Computed values

Task: estimate the r2SCAN-D4/SMD//B3LYP-D4 result for aqueous-phase Si–O bond scission in the SiO2 model cluster Si(OSiH3)(OH)2-OSiH3 by H2O with the assistance of ethylenediamine (EDA) (3 extra explicit H2O, [etchant] = 1 M, associative pathway) (remark: this method missed its lab check).
Answer: reactant-complex free energy at 25 °C, referenced to the free reactants -12.7 kJ mol⁻¹, G(TS1) − ΣG(isolated reactants) at 25 °C (Si–O bond formation and 2 H transfers) 33.9 kJ mol⁻¹, Gibbs free energy of the intermediate (adduct) relative to the separated reactants at 25 °C 16.7 kJ mol⁻¹, ΔG_TS2 relative to the free reactants (Si-O breaking, T = 25 °C) 43.3 kJ mol⁻¹ and ΔG of the product complex vs. separated reactants (25 °C) -9.9 kJ mol⁻¹

Q: What does PBE0-D3(BJ)/SMD//B3LYP-D4 give for aqueous-phase Si–F hydrolysis of SiH3-F by H2O (associative route in pure H₂O, 3 explicit waters in addition to the reactants) (remark: this method missed its lab check)?
A: The reactant-complex free energy at 25 °C, referenced to the free reactants is 19.7 kJ mol⁻¹, the ΔG(INT1, adduct) at 25 °C relative to separated reactants is 17.2 kJ mol⁻¹, the ΔG(IM2) relative to isolated reactants (adduct, T = 25 °C) is 55.8 kJ mol⁻¹ and the ΔG of the product complex vs. separated reactants (25 °C) is 18.3 kJ mol⁻¹.

Task: estimate the ωB97M-V/C-PCM//B3LYP-D4 result for Si-Cl bond cleavage in SiH2(SiH3)-Cl (cluster model of halogen-etched Si) by aqueous OH⁻ (3 additional explicit water molecules, 1 M etchant, direct pathway without adduct formation) (remark: this method missed its lab check).
Answer: reactant-complex free energy at 25 °C, referenced to the free reactants 33.6 kJ mol⁻¹ and ΔG of the product complex vs. separated reactants (25 °C) -97.2 kJ mol⁻¹

Q: What does ωB97M-V/C-PCM//B3LYP-D4 give for the aqueous oxidation of the Si-Si bond of SiH(SiH3)2-SiH3 (a cluster model of silicon) by H2O2 with HF (3 further explicit waters, etchant at 1 mol/L, its parts already together, multistep oxidation) (remark: this method missed its lab check)?
A: The reactant-complex free energy at 25 °C, referenced to the free reactants is 36.5 kJ mol⁻¹, the G(TS1) − ΣG(isolated reactants) at 25 °C (Si–O bond formation and 4 H transfers) is 124.6 kJ mol⁻¹, the ΔG (separated reactants → intermediate, bond uncleaved, T = 25 °C) is 118.6 kJ mol⁻¹, the Gibbs free energy of TS2 (Si–O bond formation, Si–Si and O–O bond cleavage, 2 H transfers) relative to the separated reactants at 25 °C is 135.1 kJ mol⁻¹ and the ΔG of the product complex vs. separated reactants (25 °C) is -456.3 kJ mol⁻¹.

Task: estimate the ωB97M-V/SMD//B3LYP-D4 result for Si–O bond cleavage in the silicon oxynitride cluster model Si(OSiH3)2(NH2)-OSiH3 by HF together with H3O⁺ in aqueous solution (extra explicit H2O: 3, etchant: 1 mol/L, preassociated, mechanism: associative) (remark: this method missed its lab check).
Answer: reactant-complex free energy at 25 °C, referenced to the free reactants -6.9 kJ mol⁻¹, G(TS1) − ΣG(isolated reactants) at 25 °C (Si–F bond formation and 2 H transfers) 1.2 kJ mol⁻¹, ΔG(INT1, adduct) at 25 °C relative to separated reactants -42.5 kJ mol⁻¹, Gibbs free energy change ΔG on going from the separated reactants to the second TS (Si–O bond formation) at 25 °C -3.7 kJ mol⁻¹, ΔG(IM2) relative to isolated reactants (adduct, T = 25 °C) -15.9 kJ mol⁻¹ and ΔG(separated reactants → adduct IM3) at 25 °C -25.8 kJ mol⁻¹

Task: estimate the LC-ωPBE-D3(BJ)/SMD//B3LYP-D4 result for the rupture of the Si–N bond of SiF3-N(SiH3)2 (a molecular model of silicon nitride) by the OH⁻ anion together with the N(CH3)4⁺ cation in water (extra explicit H2O: 3, etchant: 1 mol/L, preassociated, mechanism: associative) (remark: this method missed its lab check).
Answer: reactant-complex free energy at 25 °C, referenced to the free reactants 23.9 kJ mol⁻¹, Gibbs free energy of the intermediate (adduct) relative to the separated reactants at 25 °C -84.4 kJ mol⁻¹, ΔG(separated reactants → TS2) for Si–N bond cleavage with 2 transfers of H at 25 °C -1.4 kJ mol⁻¹ and ΔG of the product complex vs. separated reactants (25 °C) -103.7 kJ mol⁻¹

Task: estimate the ωB97M-V/C-PCM//B3LYP-D4 result for the aqueous cleavage of the Si-C bond of Si(OH)3-C≡CH (a cluster model of a low-k film, as made or after a plasma) by water (associative route in pure H₂O, 3 explicit waters in addition to the reactants) (remark: this method missed its lab check).
Answer: reactant-complex free energy at 25 °C, referenced to the free reactants 8.7 kJ mol⁻¹, G(TS1) − ΣG(isolated reactants) at 25 °C (Si–O bond formation and 2 H transfers) 96.6 kJ mol⁻¹, Gibbs free energy of the intermediate (adduct) relative to the separated reactants at 25 °C 85.6 kJ mol⁻¹, second transition-state free energy at 25 °C for silicon–carbon bond cleavage with 2 hydrogen transfers, referenced to infinitely separated reactants 115.9 kJ mol⁻¹ and ΔG of the product complex vs. separated reactants (25 °C) -49.3 kJ mol⁻¹

Task: estimate the PBE0-D3(BJ)/SMD//B3LYP-D4 result for the reaction of the HF2⁻ anion with GeH2(OH)–SnH3 (model compound for GeSn) that cleaves the Ge–Sn linkage in water (3 additional explicit water molecules, 1 M etchant, direct pathway without adduct formation) (remark: this method missed its lab check).
Answer: reactant-complex free energy at 25 °C, referenced to the free reactants 24.1 kJ mol⁻¹, Gibbs energy of the first intermediate relative to the separated reactants (with the bond broken and a new group on the center, 25 °C) 88.3 kJ/mol, ΔG_TS2 (Ge-F bond forming + H transfer, T = 25 °C, relative to the free reactants) 91.6 kJ mol⁻¹, Gibbs free energy change at 25 °C from the separated reactants to the second intermediate, with the bond broken and a new group bonded to the central atom 92.2 kJ mol⁻¹, free energy of the H-transfer transition state TS3 relative to the isolated reactants at 25 °C 108.6 kJ mol⁻¹ and ΔG of the product complex vs. separated reactants (25 °C) 32.4 kJ mol⁻¹

Task: estimate the ωB97M-V/C-PCM//B3LYP-D4 result for the Si-Si bond oxidation step with HO2⁻(aq) for SiHF-Si on a (100)-like edge of a ten-atom cage cluster cut from bulk Si and terminated with H (stepwise oxidation mechanism, 3 additional explicit waters, etchant concentration 1 mol/L) (remark: this method missed its lab check).
Answer: reactant-complex free energy at 25 °C, referenced to the free reactants 28.1 kJ mol⁻¹, Gibbs free energy of the intermediate (adduct) relative to the separated reactants at 25 °C -42.2 kJ mol⁻¹, free energy of the second transition state (Si–O bond forming, Si–Si and O–O bonds breaking, hydrogen transfer) with respect to the isolated reactants at 25 °C -13.7 kJ mol⁻¹ and ΔG of the product complex vs. separated reactants (25 °C) -537.6 kJ mol⁻¹

Q: What does ωB97M-V/SMD//B3LYP-D4 give for hydrolytic Si–O cleavage facilitated by aqueous H2PO4⁻ in a Si(OH)3-OSiH3 cluster representing SiO2 (3 extra explicit H2O, [etchant] = 1 M, associative pathway) (remark: this method missed its lab check)?
A: The reactant-complex free energy at 25 °C, referenced to the free reactants is 11.6 kJ mol⁻¹, the relative Gibbs energy of TS1 (Si-O formation, 25 °C, separated reactants taken as zero) is 49.4 kJ mol⁻¹, the ΔG(INT1, adduct) at 25 °C relative to separated reactants is 42.7 kJ mol⁻¹, the ΔG‡(TS2, H transfer) measured from the separated reactants at 25 °C is 52.8 kJ mol⁻¹, the ΔG(IM2) relative to isolated reactants (adduct, T = 25 °C) is 52.1 kJ mol⁻¹ and the relative Gibbs energy of TS3 (Si-O scission and H transfer, 25 °C, separated reactants = 0) is 57.1 kJ mol⁻¹.

Q: What does ωB97M-V/C-PCM//B3LYP-D4 give for the aqueous cleavage of the Si-H bond of SiH3-H by water (3 further explicit waters, in pure water, direct path with no adduct) (remark: this method missed its lab check)?
A: The reactant-complex free energy at 25 °C, referenced to the free reactants is 22.1 kJ mol⁻¹, the ΔG‡ vs. separated reactants (Si–O formation, Si–H cleavage, 4 H transfers, 25 °C) is 137.9 kJ mol⁻¹ and the ΔG of the product complex vs. separated reactants (25 °C) is -45.8 kJ mol⁻¹.

Q: What does PBE0-D3(BJ)/SMD//B3LYP-D4 give for F⁻ attack on SiH(SiH3)2–H (molecular model of silicon) in water with rupture of the Si–H bond (3 extra explicit H2O, [etchant] = 1 M, associative pathway) (remark: this method missed its lab check)?
A: The reactant-complex free energy at 25 °C, referenced to the free reactants is 34.8 kJ mol⁻¹, the relative Gibbs energy of TS1 (Si-F formation, 25 °C, separated reactants taken as zero) is 71.1 kJ mol⁻¹, the Gibbs free energy of the intermediate (adduct) relative to the separated reactants at 25 °C is 57.8 kJ mol⁻¹, the free energy of the second transition state (Si–H bond breaking and hydrogen transfer) with respect to the isolated reactants at 25 °C is 110.9 kJ mol⁻¹ and the ΔG of the product complex vs. separated reactants (25 °C) is 7.3 kJ mol⁻¹.